Computed values

Compound  Symmetry  Case  Theory  Remark  Result  experimental value
ordered Na0.5Li1.5Mg3W5N10  Pmm2, orthorhombic  -  r2SCAN  -  bulk modulus 233 GPa  -
(01-12)-oriented Mg3Mn3V4O16 surface  R32, rhombohedral  -  r²SCAN+U  -  ionization energy 6.54 eV  -
Rh  C2/m, monoclinic  -  r2SCAN  -  formation energy 0.05 eV/atom  -
KTi3Sb5  P6/mmm, hexagonal  -  r²SCAN+rVV10  -  density 5.33 g/cm³; energy above competing phases 62 meV/atom; cohesive energy 3.77 eV/atom; states at Fermi level 0.51 per eV per atom  -
NiCu2ZnSb2  I212121  (012) surface  r2SCAN  on (012), next to Cu, Ni and Zn  energy of H2's fragments side by side in r2SCAN -0.05 eV  -
Hf5ZrC6  C2/m  -  r2SCAN  -  adsorption energy of CO by r2SCAN -1.60 eV  -
NaAlO2  Pna21  -  r2SCAN  -  formation energy -2.81 eV/atom  formation enthalpy -1133 kJ/mol (298 K)
YCu2ScTeSe3  P6_3mc, hexagonal  -  HSE06  -  volume 23.8 Å³/atom  -
ordered Hg0.5Cd0.5S  I-42d, tetragonal  -  DD-r²SCANH with spin-orbit coupling  -  excess of the least direct gap over the band gap by DD-r2SCANH 0.00 eV  -
YB3O6  Ibam  -  r2SCAN  -  net magnetic moment 0.00 μB/atom  -
CrSi2P4  R3m, rhombohedral  -  r2SCAN  -  volume 18.8 Å³/atom  -
MgBeSiB5  P2_1/c, monoclinic  -  r2SCAN  -  net magnetic moment 0.00 μB/atom  -
Sr2Ca5Cd2Se3S6  P-3m1, trigonal  -  r²SCAN+rVV10  -  net magnetic moment 0.00 μB/atom  -
GaZr2SiTe2  P-4m2  -  r2SCAN  -  net magnetic moment 0.00 μB/atom  -
Mg2Sc2Zr6C3N7  Cmmm, orthorhombic  -  LDA  -  density 5.92 g/cm³; energy above competing phases 44 meV/atom; states at Fermi level 0.11 per eV per atom  -
Ag6SnF12  R-3, rhombohedral  -  r2SCAN  -  calculated band gap 0.00 eV  -
NbReO6  P-1, triclinic  -  HSE06  -  calculated band gap 2.40 eV  -
Ti3C2Sb2  R-3m  -  r2SCAN  -  shear modulus 43 GPa; Young's modulus 106 GPa  -
NiAl  Cmcm, orthorhombic  -  r2SCAN  -  density 5.84 g/cm³; energy above competing phases 188 meV/atom; cohesive energy 4.61 eV/atom; states at Fermi level 0.42 per eV per atom  NiAl (B2, Pm-3m): density 5.9 g/cm³ (approximate)
Ti16O31  C2/m, monoclinic  -  r2SCAN  -  bulk modulus 175 GPa  -
BeMoO4  I-4, tetragonal  -  r²SCAN+rVV10  -  formation energy -2.35 eV/atom  -
Ni2Pd5O12  P2/m, monoclinic  -  r²SCANh  -  calculated band gap 1.30 eV  -
Rb2LiTaO4  C2221  -  GW (G0W0 from r²SCAN)  -  calculated band gap 6.52 eV  -
ErZn2  Imma, orthorhombic  -  r2SCAN  -  density 8.66 g/cm³; energy above competing phases -48 meV/atom; states at Fermi level 0.48 per eV per atom  -
Hf5Zr15O37S  P1, triclinic  -  r²SCANh  -  calculated band gap 2.12 eV  -
Sr4SnO6  R-3c, rhombohedral  -  r2SCAN  -  calculated band gap 3.74 eV  -
PaAl2  P6/mmm  -  r2SCAN  -  bulk modulus 100 GPa  -
ordered CdTe0.75S0.25  Pmm2, orthorhombic  -  r²SCANh  -  calculated band gap 1.43 eV  -
Nd6Mg23  Fm-3m  -  r2SCAN  -  bulk modulus 41 GPa  -
Hf5Pt2Cu3In3Sn2  C2, monoclinic  -  r²SCAN+rVV10  -  shear modulus 72 GPa; Young's modulus 182 GPa  -
Mg10Sb2Te7  Imm2  -  DD-r²SCANH with spin-orbit coupling  -  excess of the least direct gap over the band gap by DD-r2SCANH 0.00 eV  -
(100)-oriented CoFe5N6 surface  C2, monoclinic  -  r2SCAN  -  surface energy 1.57 J/m2  -